DFT-PBEsol gives a $\mathrm{Vac_{C}}^{0}$ center (next to 2 Nb and 4 Ta) in Nb$_2$Ta$_4$HfC$_7$ (C2/m) (28 atoms/cell) a density of states within about 0.4 eV of the Fermi level of 0.333 states/eV per atom.

WC gives a $\mathrm{Va_{Rh}}^{0}$ center (next to 10 Rh and 2 V) in Rh$_7$V (Fm-3m) (32 atoms/cell) a density of states within about 0.4 eV of the Fermi level of 1.149 states/eV per atom.

TASK predicts that a $\mathrm{Zr_{i}}^{0}$ center in NiZrSi (Imm2) (24 atoms/cell) has a density of states within about 0.4 eV of the Fermi level of 0.464 states/eV per atom.

TM predicts that MoNb$_3$ZrHfN$_6$ (Amm2) has a density of states within about 0.4 eV of the Fermi level of 0.347 states/eV per atom.

SG4 predicts that B11 AuTi (P4/nmm) has a density of states within about 0.4 eV of the Fermi level of 0.600 states/eV per atom.

DFT (r2SCAN) predicts that CoRu$_5$Mo (P3m1) has a density of states within about 0.4 eV of the Fermi level of 0.922 states/eV per atom, a spin polarisation near the Fermi level of -5.10 % and a largest spin moment on one atom of 1.793 μB.

DFT (r2SCAN) predicts that a $\mathrm{O_{i}}^{0}$ center in Ni$_2$RhScB (P4/mmm) (30 atoms/cell) has a density of states within about 0.4 eV of the Fermi level of 0.490 states/eV per atom.

r2SCAN+rVV10+SOC predicts that a $\mathrm{Vac_{Ta}}^{0}$ center in Pt$_3$TaCa$_2$Si$_4$ (P-4m2) (40 atoms/cell) has a density of states within about 0.4 eV of the Fermi level of 0.407 states/eV per atom.

DFT (r2SCAN) predicts that a $\mathrm{Au_{Cu}}^{0}$ center (next to 12 Cu) in Cu$_7$Au (Fm-3m) (32 atoms/cell) (remark: doubtful) has a density of states within about 0.4 eV of the Fermi level of 0.295 states/eV per atom.

OFR2 gives a neutral Sc vacancy in YScPd2 (Fm-3m) (32-atom cell) a density of states within about 0.4 eV of the Fermi level of 0.617 states/eV per atom.

hybrid DFT (HSE06) predicts that Sr4Cu4ScAl3N4 (I4mm) has a density of states within about 0.4 eV of the Fermi level of 0.189 states/eV per atom and an energy of mixing from SrCuAlN and SrCuScN in the P4/nmm structure of 3.784 meV/atom.

BLYP gives a $\mathrm{Ni_{Cu}}$ center (site 1 of 2) in In$_6$Cu$_6$La (C2/m) (1 of 12 replaced) a density of states within about 0.4 eV of the Fermi level of 0.307 states/eV per atom.

DFT-PBEsol gives a $\mathrm{W_{V}}$ center in MoVTa$_2$C$_2$ (P3m1) (1 of 4 replaced) a density of states within about 0.4 eV of the Fermi level of 0.415 states/eV per atom.

DFT-PBEsol gives AlB2-type tantalum diboride a density of states within about 0.4 eV of the Fermi level of 0.318 states/eV per atom.

hybrid DFT (HSE06) predicts that a $\mathrm{Vac_{Fe}}^{0}$ center in Pd$_7$Fe (Fm-3m) (32 atoms/cell) has a density of states within about 0.4 eV of the Fermi level of 0.528 states/eV per atom, a spin polarisation near the Fermi level of -68.21 %, a net spin moment of the cell of 22.18 μB and a largest spin moment on one atom of 3.889 μB.

DFT (r2SCAN) predicts that Hf$_4$SiN$_3$ (P6$_3$/mmc) has a density of states within about 0.4 eV of the Fermi level of 0.355 states/eV per atom.

DFT (r2SCAN) gives a $\mathrm{I_{Se}}$ center in BiBa$_4$Se$_2$ (I4$_1$/amd) (1 of 8 replaced) a density of states within about 0.4 eV of the Fermi level of 0.667 states/eV per atom.

DFT-PBEsol gives Hf3Sc3Rh4In6 (Amm2) a density of states within about 0.4 eV of the Fermi level of 0.557 states/eV per atom.

DFT (r2SCAN) predicts that AlTa$_3$C$_2$ MAX phase has a density of states within about 0.4 eV of the Fermi level of 0.172 states/eV per atom.

r2SCAN+D3(BJ) gives a $\mathrm{Cu_{i}}^{0}$ center in AuSb$_2$F$_{12}$ (P-1) (30 atoms/cell) (remark: doubtful) a density of states within about 0.4 eV of the Fermi level of 0.099 states/eV per atom and a spin polarisation near the Fermi level of -80.76 %.

hybrid DFT (HSE06) gives a $\mathrm{Vac_{Pd}}^{0}$ center in Al$_3$Pd (Pnma) (32 atoms/cell) a density of states within about 0.4 eV of the Fermi level of 0.258 states/eV per atom.

DFT (r2SCAN) gives a $\mathrm{In_{Mg}}$ center in Ni$_2$LaMgAs$_2$ (C2/m) (1 of 4 replaced) a density of states within about 0.4 eV of the Fermi level of 0.447 states/eV per atom.

DFT-PBEsol gives Ag4TeSe3S2 (Cm) a density of states within about 0.4 eV of the Fermi level of 0.453 states/eV per atom.

BEEF-vdW gives PdTa$_2$S$_6$ (C2/m) a density of states within about 0.4 eV of the Fermi level of 0.118 states/eV per atom.

HISS predicts that In substituting for Sn in Ti2NbSn (Fm-3m) (1 in 8) has a density of states within about 0.4 eV of the Fermi level of 0.595 states/eV per atom.

DFT (r2SCAN) gives Sc2CoGa (Fm-3m) (remark: not the ground state; doubtful: the average over energy may be far from the value at the Fermi level itself, and can even change the other way) a density of states within about 0.4 eV of the Fermi level of 0.464 states/eV per atom.

SCAN+rVV10 predicts that a $\mathrm{Au_{Pt}}$ center in PtLaMgGe$_2$ (I-4m2) (1 of 5 replaced) has a density of states within about 0.4 eV of the Fermi level of 0.229 states/eV per atom.

DFT-PBEsol predicts that a $\mathrm{Au_{Cu}}$ center in copper aluminate (I4$_1$/amd) (1 of 4 replaced) has a density of states within about 0.4 eV of the Fermi level of 0.506 states/eV per atom, a spin polarisation near the Fermi level of -51.61 %, a net spin moment of the cell of 3.825 μB and a largest spin moment on one atom of 0.644 μB.

r2SCAN+SOC gives a $\mathrm{Ti_{Ca}}^{0}$ center in Ir$_2$TiCaGe (I-4m2) (25 atoms/cell) a density of states within about 0.4 eV of the Fermi level of 0.619 states/eV per atom.

DFT (LDA) gives a $\mathrm{C_{i}}^{0}$ center in Pb$_2$Ag$_5$O$_6$ (P-31m) (26 atoms/cell) a density of states within about 0.4 eV of the Fermi level of 0.148 states/eV per atom.

hybrid DFT (HSE06) gives a $\mathrm{Al_{Fe}}$ center in cubic perovskite strontium ferrate(IV) (1 of 8 replaced) a density of states within about 0.4 eV of the Fermi level of 0.059 states/eV per atom, a net spin moment of the cell of 27 μB and a largest spin moment on one atom of 3.770 μB.

DFT (r2SCAN) predicts that a $\mathrm{Zr_{Ti}}$ center in FeTiBa$_2$O$_6$ (Fm-3m) (1 of 4 replaced) has a density of states within about 0.4 eV of the Fermi level of 0.155 states/eV per atom, a spin polarisation near the Fermi level of 89.07 %, a net spin moment of the cell of 16 μB and a largest spin moment on one atom of 3.719 μB.